Crystal	Case	Method	Remark	Result
tetragonal Ba2CaWO6(112)/rhombohedral BaTiO3(11-20) junction	-	r2SCAN+rVV10	-	work of interfacial separation 2.84 J/m²; minimum interfacial distance 1.85 angstrom; interface dipole 0.17 eV
Ge in place of Si at the interface of CoSi2(110) on Si(110)	1.59×10¹⁴ per cm²	r2SCAN	the contact is strongly strained; an idealized interface; this method failed its lab check	ΔE (substituting for Co in bulk CoSi2, relative to the main interface site) 0.92 eV
tetragonal W5Si3(100)/tetragonal BaNb7O9(001) junction	-	r2SCAN+rVV10	-	work of interfacial separation 1.55 J/m²; minimum interfacial distance 1.95 angstrom; contact potential difference Φ(W5Si3) − Φ(BaNb7O9) 3.27 eV
P42/mnm IrO2(101) on I-42d MgGeAs2(101)	-	r2SCAN+rVV10	this method failed a lab check: work of separation	work of interfacial separation 2.00 J/m²
MgO/GaAs gate stack	-	r2SCAN	a learned potential made the glass; this method failed its lab check	insulator density 2.906 g/cm³; ε_∞ of the gate dielectric 2.899
P63/mmc Mo2GaC(0001) on P63/mmc MgMoN2(10-10)	-	r2SCAN+rVV10 with HSE06 band edges	this method failed a lab check: a barrier's change between two metals on one substrate	n-type barrier height 1.42 eV; p-type barrier height -0.14 eV
Al in place of Si at the interface of Ti(0001) on 4H-SiC(0001)	3.05×10¹⁴ per cm²	HSE06	the reference site may not be converged; a lone dopant may differ; an idealized interface; the same calculation in r2SCAN failed its lab check on Si and Ge	ΔE_seg from 4H-SiC -1.22 eV
tetragonal Zr3GeO8(103)/cubic NiAl(110) junction	-	r2SCAN+rVV10	an idealized interface; this method failed its lab check	static (relaxed-ion) inverse interfacial capacitance 0.5 m²/F; relaxed-ion interfacial contribution to the equivalent oxide thickness 0.2 angstrom
YSi–diamond(110) interface	-	r2SCAN	-	interfacial energy σ 3.61 J/m²
Sb in place of Si at the interface of CoSi2(001) on Si(001), sevenfold	1.69×10¹⁴ per cm²	HSE06	a nearly equal site gives another shift; the contact is strongly strained; an idealized interface; the same calculation in r2SCAN failed its lab check	total energy with the impurity replacing Si in the interior of Si minus that with it at the main interface site 0.90 eV; E_rel (substitutional, Si atomic layer 3, main interface site = 0) 0.16 eV; ΔE (substituting for Si in CoSi2 atomic layer 2, relative to the main interface site) 0.00 eV; ΔE (substituting for Si in bulk CoSi2, relative to the main interface site) 1.04 eV
β-(AlxGa1−x)2O3 (x = 0.375)/β-(AlxGa1−x)2O3 (x = 0.75) heterojunction, strained to β-Al1.25Ga0.75O3 (010)	-	a dielectric-dependent hybrid + spin-orbit coupling	-	conduction-band offset (β-Al1.5Ga0.5O3 minus β-Al0.75Ga1.25O3) 0.752 eV; calculated energy gap of β-Al0.75Ga1.25O3 6.104 eV; calculated energy gap of β-Al1.5Ga0.5O3 7.003 eV
ZrO2 with a FePd overlayer	-	r2SCAN with HSE06 band edges	a learned potential made the glass; doubtful	p-type barrier height 3.316 eV
Sn(100) on MoSi2(001) (molybdenum disilicide structure)	-	r2SCAN+rVV10	-	work of separation (WoS) 1.64 J/m²; min(W_sep, 2γ_metal) 1.19 J/m²; Young–Dupré contact angle 0 deg; equilibrium interfacial distance d_0 2.46 angstrom
InAs1−xSbx (x = 0.25)/InAs1−xSbx (x = 0.375) heterojunction, strained to InAs (001)	-	HSE06 + spin-orbit coupling	a layer has next to no gap	conduction-band offset (InAs0.625Sb0.375 minus InAs0.75Sb0.25) 0.094 eV; valence-band offset (InAs0.75Sb0.25 minus InAs0.625Sb0.375) -0.134 eV; calculated energy gap of InAs0.75Sb0.25 0.063 eV; calculated energy gap of InAs0.625Sb0.375 0.022 eV
TiN(001)/InP(001) interface with Sn substituted for In	sheet concentration of 1.43×10¹⁴ atoms/cm²	r2SCAN	the reference site may not be converged; an idealized interface; this method failed its lab check on Si and Ge	interface segregation energy with respect to a bulk-like site in InP -0.55 eV
Zr2Ag–Si(001) interface	-	r2SCAN with HSE06 band edges	this method failed its lab check	n-type barrier height 0.26 eV; p-type barrier height 0.86 eV
orthorhombic Te2SO7(010)/cubic BAs(110) stack	-	r2SCAN+rVV10 with HSE06 band edges	-	valence-band offset (Te2SO7 minus BAs) -1.94 eV; conduction-band offset (Te2SO7 minus BAs) 1.13 eV
B-for-Si substitution at the Al/Si interface, Al(001) on Si(001)	sheet concentration of 1.69×10¹⁴ atoms/cm²	HSE06	the contact is strongly strained; a lone dopant may differ; an idealized interface; the same calculation in r2SCAN failed its lab check	energy change on moving the impurity from bulk silicon to the interface -0.75 eV
Ba0.5Ca0.5Hf0.25Sn0.75O3/CaHfO3 heterojunction, strained to KTaO3 (001)	-	a dielectric-dependent hybrid + spin-orbit coupling	this method failed a lab check: barrier for electrons	conduction-band offset (CaHfO3 minus Ba0.5Ca0.5Hf0.25Sn0.75O3) 1.819 eV
Rh(001) on top of Li3PO4(110)	-	r2SCAN+rVV10	-	equilibrium interfacial distance d_0 2.22 angstrom
Al0.625Ga0.375As0.75Sb0.25/Al0.75Ga0.25As0.375Sb0.625 heterojunction, strained to InP (001)	-	HSE06 + spin-orbit coupling	-	conduction-band offset (Al0.75Ga0.25As0.375Sb0.625 minus Al0.625Ga0.375As0.75Sb0.25) 0.130 eV; valence-band offset (Al0.625Ga0.375As0.75Sb0.25 minus Al0.75Ga0.25As0.375Sb0.625) -0.190 eV; calculated energy gap of Al0.625Ga0.375As0.75Sb0.25 1.469 eV; calculated energy gap of Al0.75Ga0.25As0.375Sb0.625 1.409 eV
ScPd2Ga–α-Ga2O3(0001) interface	-	r2SCAN	-	interfacial energy σ -2.32 J/m²
BaTiO3/KTaO3 on BaTiO3(001)	-	a dielectric-dependent hybrid + spin-orbit coupling	-	valence-band offset (BaTiO3 minus KTaO3) 0.413 eV; calculated energy gap of BaTiO3 3.187 eV; calculated energy gap of KTaO3 3.768 eV
Mg–InGaAs2(110) interface	-	r2SCAN with HSE06 band edges	this method failed a lab check: a barrier's change between two contacts on one III–V crystal; this method failed a lab check: a barrier's change between two nitrides or other such compounds on Si or Ge	n-type barrier height -0.20 eV; p-type barrier height 0.72 eV
CoSi–Si(111) interface, with P segregated at the interface	-	r2SCAN	-	interfacial energy σ 1.37 J/m²
β-Mo2N(101)/rhombohedral Pd20Te7(11-20) junction	-	r2SCAN+rVV10	-	work of interfacial separation 4.12 J/m²; minimum interfacial distance 2.67 angstrom; contact potential difference Φ(Mo2N) − Φ(Pd20Te7) -1.28 eV
rock-salt MgO(100)/tetragonal Sr4As2O(001) stack	-	r2SCAN+rVV10 with HSE06 band edges	-	valence-band offset (MgO minus Sr4As2O) -3.03 eV; conduction-band offset (MgO minus Sr4As2O) 1.91 eV
Rh2Sb–ZnO(000-1) interface	-	r2SCAN with HSE06 band edges	this method failed its lab check	n-type barrier height 0.77 eV; p-type barrier height 1.73 eV
tetragonal SnO(001)/tetragonal BaO2(001) stack	-	r2SCAN+rVV10 with HSE06 band edges	-	valence-band offset (SnO minus BaO2) 3.42 eV; conduction-band offset (SnO minus BaO2) -0.19 eV
ScRu on c-BN(110)	-	r2SCAN with HSE06 band edges	this method failed its lab check	n-type barrier height 3.31 eV; p-type barrier height 2.47 eV
hexagonal Nb4AlC3(0001) contact on rhombohedral CdCN2(01-12)	-	r2SCAN+rVV10 with HSE06 band edges	this method failed a lab check: a barrier's change between two metals on one substrate	n-type barrier height 1.54 eV; p-type barrier height 2.06 eV
Cr3Si on Si(001), with segregated Zn	-	r2SCAN	-	interfacial energy σ 1.76 J/m²